| Crystal | Space group | Functional | Heat of formation [eV/atom] |
|---|---|---|---|
| Ca2ScWS3O3 | P1 | HSE06 | -2.11 |